Computed values

formula; space group; functional; formation energy [eV/atom]
LiAg3PbTiO6; C2; r²SCAN; -1.43
CsHf12Sb6P6Te3; P31m, no. 157; r²SCAN+rVV10; -1.04
KCa4Hg2TlC16; C2/m, no. 12; r²SCAN+rVV10; -0.15
ZrTaRu2SbTe; P-4m2; r²SCAN; -0.63